Computed values

Al8SbAs7 (F-43m), B(Sb), an ordered alloy / r2SCAN meta-GGA / shortest B–Al bond length, q = -1 2.09 Å / B displacement from the ideal lattice site, charge state -1 0.05 Å / shortest B–Al bond length, q = -2 2.07 Å / B displacement from the ideal lattice site, charge state -2 0.02 Å
clean GaP(110) slab, etch step CF4(g) → CF3 (near the surface, with no covalent bond to it) + F (on 1 Ga) (CF4 breaking its C-F bond), 1.25 nm² cell / transition-state theory on HSE06-D3(BJ)//r²SCAN+rVV10 (remark: not checked against measurements; a spin crossing wasn't calculated) / log10 of the reaction rate per free site (s⁻¹) from the gas at 1 Torr and 25 °C -34.6 / log10 of the reaction rate per free site (s⁻¹) from the gas at 1 Torr and 250 °C -18.0 / log10 of the reaction rate per free site (s⁻¹) from the gas at 1 Torr and 600 °C -8.9 / log10 k (k in s⁻¹) at 25 °C, starting from the adsorbed state -27.1 / log10 k (k in s⁻¹) at 250 °C, starting from the adsorbed state -9.6
pristine AlN (10-10) facet, surface N atom (bonded to 4 Al; 0.1 Å below the adsorbate-free surface's top heavy atom) beside reacted MoF6 (split into F4Mo (on Al and N) and 2 × F (on Al)), coverage 1.08 per nm² / r²SCAN ΔSCF on r²SCAN+rVV10 geometries (remark: its lab check passed, but had no case like this; other products may be lower) / N 1s core-level binding energy (CLBE, from the surface's pre-adsorption vacuum level, aligned to one measured peak) 400.92 eV / binding energy offset of the nitrogen 1s photoemission peak from the substrate's own peak -0.18 eV / N 1s CLS in the initial-state approximation, relative to the substrate peak -0.35 eV / core-hole screening contribution to the N 1s BE shift relative to the substrate signal 0.17 eV
polar o-phase (Pca21) Hf0.5Zr0.5O2 containing uncompensated O vacancies at a site concentration of 3.12%, (001) film at -2% biaxial strain, one quasi-random Hf16Zr16O62 cell, single domain, axis 1 the long one and 3 along the polarization as counted from fluorite / r²SCAN+rVV10 (remark: not checked against measurements) / stress-form piezoelectric constant (e33) -1.28 C m⁻² / stress-form piezoelectric constant (e31) -0.85 C m⁻² / stress-form piezoelectric constant (e32) -1.67 C m⁻² / stress-form piezoelectric constant (e15) -0.05 C m⁻² / stress-form piezoelectric constant (e24) 0.81 C m⁻²